1. InP, N_{P}: HSE06 distance from the N atom to its nearest neighbour, In (charge 0) 2.26 Å, displacement of the N atom from the lattice site (charge 0) 0.00 Å
2. InSb, N_{Sb}: DD-RSH-CAM (remark: this charge state isn't settled) distance from the N atom to its nearest neighbour, In (charge 0) 2.30 Å, displacement of the N atom from the lattice site (charge 0) 0.00 Å